Computed values

Calculations on KAlGeO4 in I-4 with DFT (PBEsol) (remark: without LO-TO splitting) yield a highest optical phonon frequency at Γ of 899 cm⁻¹. Calculations on BaYS2F in P4/mmm with DFT (PBEsol) (remark: without LO-TO splitting) yield a highest optical phonon frequency at Γ of 454 cm⁻¹. Calculations on Rh2O3(II)-type Ga2O3 with hybrid DFT (HSE06) yield a calculated E_g of 4.3 eV. As measured, Ga2O3 (C2/m) has a band gap of 4.9 eV (bulk). Calculations on Sc3In2GaN6 in P3m1 with PET-OMat-S (machine-learned potential) yield a heat of formation of -0.9 eV per atom. With PBEsol on HSE06 bands+SOC, we obtain for MgC2 in C2/m a μ_n (directional avg., T = 300 K) of 78.70 cm² V⁻¹ s⁻¹. Calculations on ordered Mg0.5Zn0.5Se in P-4m2 with DFT (PBEsol) yield a heat of formation of -0.9 eV per atom. With DFT (r2SCAN), we obtain for ZrPd2In in P63/mmc an average volume per atom of 19 Å³/atom. Calculations on HfGeTe in P4/nmm with DFT (PBEsol) yield a single-crystal elastic constant C44 of 79.08 GPa, a ν (Hill average) of 0.237, a longitudinal wave speed c_L in a polycrystal of 4.394 km/s, a polycrystalline shear wave velocity of 2.581 km/s and a Debye characteristic temperature from elastic data of 310.4 K. With M06-2X, we obtain for Mg3Cd5S5Te3 in P3m1 (lattice parameters set to Mg3Zn5S5Te3 values) a calculated E_g of 2.8 eV. With MACE-MPA-0 (machine-learned potential), we obtain for RbK2LaCl6 in R3 a single-crystal elastic constant C44 of 4.81 GPa, a ν (Hill average) of 0.349, a longitudinal wave speed c_L in a polycrystal of 2.760 km/s, a polycrystalline shear wave velocity of 1.331 km/s and a Debye characteristic temperature from elastic data of 133.1 K. Calculations on NbCoSi in F-43m with DFT (LDA) yield a wavenumber of the lowest-lying optical phonon at the Brillouin zone centre (negative if imaginary) of 298.3 cm⁻¹. Calculations on LaPd2Sn in R-3m with PET-OMat-S (machine-learned potential) yield a bulk elastic modulus of 78 GPa. With PET-OMat-S (machine-learned potential), we obtain for AgTi4 in I4/mmm a heat of formation of 0.0 eV per atom. Calculations on Au3Cu5 in Cmmm (P = 9 GPa) with DFT (r2SCAN) yield a wavenumber of the lowest-lying optical phonon at the Brillouin zone centre (negative if imaginary) of 66.05 cm⁻¹. With DFT (r2SCAN), we obtain for NbAu in P4/nmm a wavenumber of the lowest-lying optical phonon at the Brillouin zone centre (negative if imaginary) of 49.45 cm⁻¹. Calculations on GaAl5N5P in R3 with DFT (r2SCAN) yield an electron effective mass of 0.27 m_0. With RPA@r²SCAN, we obtain for ScLiS2 in R-3m a heat of formation of -1.9 eV per atom. With r²SCAN-L, we obtain for Ca3Mg in Pm-3m (remark: doubtful: it includes the strain energy of another functional's geometry) a heat of formation of 0.0 eV per atom. With GFN1-xTB (tight binding), we obtain for Si7C in Amm2 an average volume per atom of 19 Å³/atom. With rVV10, we obtain for La2ScSbTe6 in Cm a wavenumber of the lowest-lying optical phonon at the Brillouin zone centre (negative if imaginary) of 34.91 cm⁻¹. With MACE-MPA-0 (machine-learned potential), we obtain for HfCoGe in P4/nmm a single-crystal elastic constant C44 of 66.06 GPa, a ν (Hill average) of 0.294, a longitudinal wave speed c_L in a polycrystal of 4.846 km/s, a polycrystalline shear wave velocity of 2.619 km/s and a Debye characteristic temperature from elastic data of 348.5 K. Calculations on PbZn3Se2Te2 in R3m with DFT (r2SCAN) yield a crystallographic density D_x of 5.873 g/cm^3, a mean nearest-neighbour (NN) spacing of 2.606 Å, an a of 4.181 Å, a lattice parameter c of 45.75 Å and a mean Pb-site bond distance (CN = 4) of 3.072 Å. Calculations on KICl in Cm with DFT (r2SCAN) yield an average volume per atom of 41 Å³/atom. With hybrid DFT (HSE06), we obtain for orthorhombic SrCuO2 (under biaxial strain of -3% in the (010) plane, other dimensions fixed) (remark: doubtful: a missing or small moment may come from starting with too little spin, or none) a DOS within ~0.2 eV of E_F of 0.127 states/eV per atom. Calculations on Ni2Ge in P63/mmc (under biaxial strain of +1% in the (11-20) plane) with r²SCAN+rVV10 yield an average volume per atom of 11 Å³/atom. With DFT (PBEsol), we obtain for Mg3HfTi2N6 in C2/m (remark: without LO-TO splitting) a highest optical phonon frequency at Γ of 691 cm⁻¹. With DFT (LDA), we obtain for Ga2PSb in C2/m (remark: without LO-TO splitting) a highest optical phonon frequency at Γ of 189 cm⁻¹. Calculations on Mn2CoRu3Sn2 in Fmmm with DFT (PBEsol) yield a heat of formation of 0.0 eV per atom. Calculations on GeGa2O4 in Ama2 with RS-DDH yield a calculated E_g of 5.6 eV. With DFT (LDA), we obtain for K2Al2Po3Te in Fmm2 a bulk elastic modulus of 24 GPa. With PET-MAD-S 1.6 (machine-learned potential), we obtain for BaHgAsH in P4/nmm (-1.5% biaxial strain in the (001) plane, other dimensions held) a wavenumber of the lowest-lying optical phonon at the Brillouin zone centre (negative if imaginary) of 41.78 cm⁻¹. With PBEsol+D3(BJ), we obtain for BeCu2GeTe2Se2 in C2 (remark: doubtful: it includes the strain energy of another functional's geometry) an energy of mixing ΔE_mix (reference states: BeCu2GeTe4 and BeCu2GeSe4, both in space group I-4) of 23.80 meV/atom.